Simulation summary

The (11-20) surface of Sr2NiCu (R3m) (4.2 Å film) was studied in DFT (PBEsol), where its WF equals 2.97 eV.
Within DFT (PBEsol), RbAgF2 (R-3m) is found to have an enthalpy of formation of -1.75 eV atom⁻¹.
Hg incorporated on the Ag sublattice (Hg_Ag) (8-fold site) in Ag2ZnAlF7 (No. 74) (1 in 8) was studied in r2SCAN+D3(BJ)-ATM, where its energy of substitution equals 0.82 eV.
Within rVV10, a sheet of Li2PdI6 (P-31m) (2 layers) is found to have a cleavage energy Ecl of 0.28 J/m^2.
LaNiGe3 (I4mm) was studied in DFT (LDA), where its cell volume per atom equals 17.9 Å³ per atom.
Within DFT (LDA), NiAlS2 (No. 122) is found to have a net spin moment of 0.23 μB/atom.
The (001) surface of Mn3CoSi (P213) (9.0 Å film) was studied in DFT (PBEsol) (remark: doubtful: the cells may be in different spin or electronic states, so their differences needn't come from the stated change), where its net spin moment equals 0.50 μB/atom.
Within hybrid DFT (HSE06), the (1 0 0) face of RbLi2F3 (No. 139) (7.7 Å film) is found to have a VBM depth below vacuum of 8.28 eV.
SrGaAlS4 (No. 125) was studied in PBEsol+D3(BJ), where its calculated Eg equals 2.55 eV.
TlSe-type InGaTe2 (I4/mcm) was studied in mBEEF, where its calculated widest DOS gap near the Fermi level EF equals 0.206 eV and its calculated energy gap between occupied and unoccupied states equals 0.206 eV.
Ca3LaAl8 (No. 160) was studied in DFT (r2SCAN), where its cell length a equals 5.680 Å and its c-axis lattice parameter equals 27.75 Å.
As substituting for Zn in ZnTe (F-43m) (1 in 27) was studied in r2SCAN0, where its calculated widest DOS gap near the Fermi level EF equals 1.290 eV and its largest local magnetic moment (spin contribution) equals 0.242 μ_B. In the lab, undoped ZnTe (F-43m) shows a band gap of 2.26 eV (298 K).
Within sX-LDA, the (1 1 0) face of Cu2SiO3 (No. 36) (4.7 Å film) is found to have a calculated Eg of 3.04 eV.
Within DFT (PBEsol), Pd8InAl2 (No. 12) is found to have a bulk modulus B of 174 GPa.
Within DFT (PBEsol), the (110) surface of RbK2P (Fm-3m) (8.4 Å film) is found to have an electron affinity χ of 2.45 eV.
The (010) surface of AgH3NBr (P21/m) (8.9 Å film) was studied in DFT (r2SCAN), where its surface energy per unit area equals 0.13 J/m^2.
Within DFT (r2SCAN), a neutral As-site vacancy (V_As) (site 3 of 5) in Ga2Al6As5Sb3 (No. 8) (32-atom cell, from the pure elements) is found to have a defect formation enthalpy ΔHf of 4.07 eV.
The (1 1 0) face of SnGe2Se2Te (No. 36) (17.1 Å film) was studied in HLE17, where its electron affinity χ equals 4.32 eV.
Ta incorporated on the Hf sublattice (Ta_Hf) (6-fold site) in HfGeSiN4 (No. 8) (1 in 4) was studied in r2SCAN+rVV10 (remark: doubtful: it includes the strain energy of another functional's geometry), where its energy of substitution equals 2.07 eV.
Nb incorporated on the Hf sublattice (Nb_Hf) (site 1 of 2) in Hf3ZrC4 (No. 123) (1 in 12) was studied in hybrid DFT (HSE06), where its energy of substitution equals 0.46 eV.
The (1 1 0) face of CrMn2Al (No. 123) (6.0 Å film) was studied in PET-OMat-S (machine-learned potential), where its surface energy per unit area equals 2.23 J/m^2.
Within hybrid DFT (HSE06), a neutral Y-site vacancy (V_Y) in YCd2SbO6 (No. 146) (40-atom cell, from the pure elements) (remark: doubtful: it includes the strain energy of another functional's geometry) is found to have a defect formation enthalpy ΔHf of 15.15 eV.
Within hybrid DFT (HSE06), Ir substituting for Si in Si2N2O (Cmc21) (1 in 24) is found to have a cell length a of 8.950 Å, a lattice constant b of 5.522 Å, a c-axis lattice parameter of 4.867 Å, a mean dopant–neighbour distance over the 4 closest atoms of 1.931 Å and a relative variation of the volume per atom of 1.147 %.
orthorhombic gersdorffite (NiAsS) was studied in PET-OMat-S (machine-learned potential), where its bulk modulus B equals 108 GPa.